Crystal & Space group & System & Functional & Remark & Result \\
\hline
CuY$_{3}$O & Cmcm & neutral Cu vacancy, simulation box of 30 atoms & r2SCAN & - & average outward breathing displacement of the defect's nearest neighbours -0.013 Å; largest host-atom relaxation distance 0.057 Å \\
Al$_{3}$Ga$_{3}$NAs$_{5}$ & Pm & neutral Al vacancy (next to 2 N), simulation box of 24 atoms & r2SCAN & doubtful: the result may have an error that comes from the set-up or the analysis & average outward breathing displacement of the defect's nearest neighbours 0.329 Å \\
AlGaRh$_{2}$Mn$_{2}$Ti$_{2}$ & P$\bar{4}$m2 & neutral Ti vacancy (site 1 of 2), simulation box of 32 atoms & r2SCAN & doubtful & average outward breathing displacement of the defect's nearest neighbours -0.239 Å; largest host-atom relaxation distance 0.457 Å \\
GaCoZr$_{4}$ & P4/mcc & neutral antisite Ga on the Co sublattice, simulation box of 24 atoms & r2SCAN & - & average outward breathing displacement of the defect's nearest neighbours 0.078 Å; largest host-atom relaxation distance 0.099 Å \\
PtIr$_{3}$Zr$_{2}$Si$_{4}$ & P$\bar{4}$m2 & neutral antisite Pt on the Ir sublattice (5-fold site), simulation box of 30 atoms & r2SCAN & - & average outward breathing displacement of the defect's nearest neighbours 0.019 Å; largest host-atom relaxation distance 0.050 Å \\
BaSiF$_{6}$ & Fm$\bar{3}$m & neutral F vacancy, simulation box of 32 atoms & r2SCAN & - & average outward breathing displacement of the defect's nearest neighbours -0.066 Å; largest host-atom relaxation distance 0.080 Å \\
Mg5In6Al & Immm & neutral Al-on-Mg antisite (site 3 of 3), 36-atom cell & r2SCAN & - & average outward breathing displacement of the defect's nearest neighbours -0.026 Å; largest host-atom relaxation distance 0.064 Å \\
Ca2PbI6 & R-3m & neutral I vacancy (site 1 of 3), 36-atom cell & r2SCAN+D3(BJ) & - & average outward breathing displacement of the defect's nearest neighbours -0.075 Å; largest host-atom relaxation distance 0.086 Å \\
HfCoFeSi$_{2}$ & I$\bar{4}$m2 & neutral antisite Si on the Co sublattice, simulation box of 25 atoms & r2SCAN & - & average outward breathing displacement of the defect's nearest neighbours 0.128 Å; largest host-atom relaxation distance 0.134 Å \\
Ga$_{4}$AgIr$_{3}$La$_{2}$ & P$\bar{4}$m2 & neutral antisite La on the Ga sublattice (site 2 of 3), simulation box of 30 atoms & r2SCAN & - & average outward breathing displacement of the defect's nearest neighbours 0.175 Å; largest host-atom relaxation distance 0.312 Å \\
Ni$_{3}$IrSc$_{2}$ & R$\bar{3}$m & neutral Sc vacancy, simulation box of 24 atoms & r2SCAN & - & average outward breathing displacement of the defect's nearest neighbours -0.053 Å; largest host-atom relaxation distance 0.525 Å \\
Fe$_{3}$ZrGe$_{2}$ & P6$_{3}$/mmc & neutral Fe vacancy (14-fold site), simulation box of 36 atoms & r2SCAN & - & average outward breathing displacement of the defect's nearest neighbours -0.021 Å; largest host-atom relaxation distance 0.115 Å \\
PtScRa$_{2}$O$_{6}$ & Fm$\bar{3}$m & neutral O vacancy, simulation box of 40 atoms & r2SCAN & - & average outward breathing displacement of the defect's nearest neighbours 0.131 Å; largest host-atom relaxation distance 0.198 Å \\
PtZr$_{3}$N & Cmcm & neutral Zr vacancy (14-fold site), simulation box of 30 atoms & r2SCAN & doubtful: a label or description may not fit the structure that was computed & average outward breathing displacement of the defect's nearest neighbours 0.149 Å \\
In2Ga3AsSb4 & Cm & neutral Ga vacancy (site 3 of 3), 30-atom cell & r2SCAN & - & average outward breathing displacement of the defect's nearest neighbours -0.259 Å; largest host-atom relaxation distance 0.279 Å \\
In2Ga4N5As & P3 & neutral Ga vacancy (4-fold site), 36-atom cell & r2SCAN & - & average outward breathing displacement of the defect's nearest neighbours 0.223 Å; largest host-atom relaxation distance 0.235 Å \\
CdGeTeO$_{6}$ & P312 & neutral O vacancy, simulation box of 27 atoms & HSE06 & - & average outward breathing displacement of the defect's nearest neighbours 0.049 Å; largest host-atom relaxation distance 0.378 Å \\
La$_{8}$GeSe$_{7}$ & I4/mmm & neutral La vacancy (site 3 of 3), simulation box of 32 atoms & r2SCAN & - & average outward breathing displacement of the defect's nearest neighbours 0.017 Å; largest host-atom relaxation distance 0.052 Å \\
Al$_{5}$In$_{2}$As$_{4}$Sb$_{3}$ & Cm & neutral In vacancy (next to 3 As and 1 Sb), simulation box of 42 atoms & r2SCAN & - & average outward breathing displacement of the defect's nearest neighbours -0.672 Å; largest host-atom relaxation distance 2.472 Å \\
TiCu7Al5 & C2 & neutral Al vacancy (next to 6 Al, 7 Cu and 1 Ti), 26-atom cell & r2SCAN & - & average outward breathing displacement of the defect's nearest neighbours 0.002 Å; largest host-atom relaxation distance 0.188 Å \\
InCrFBr2 & P4/mmm & neutral In-on-Cr antisite, 30-atom cell & r2SCAN & - & average outward breathing displacement of the defect's nearest neighbours 0.289 Å; largest host-atom relaxation distance 0.289 Å \\
Sn3GeSi8 & P3m1 & neutral Si vacancy (site 3 of 8), 48-atom cell & r2SCAN & - & average outward breathing displacement of the defect's nearest neighbours -0.341 Å; largest host-atom relaxation distance 0.417 Å \\
Al$_{4}$InAs$_{2}$Sb$_{3}$ & Cm & neutral Al vacancy (site 4 of 4), simulation box of 30 atoms & PBEsol & - & average outward breathing displacement of the defect's nearest neighbours -0.310 Å; largest host-atom relaxation distance 0.734 Å \\
CdHgSSe & Cm & neutral Se vacancy (next to 1 Cd and 3 Hg), 32-atom cell & PBEsol & - & average outward breathing displacement of the defect's nearest neighbours -0.323 Å; largest host-atom relaxation distance 1.015 Å \\